Calculated properties

formula  symmetry  theory  volume [Å³ per atom]
In1 Mo1  P4/nmm  r2SCAN  18.8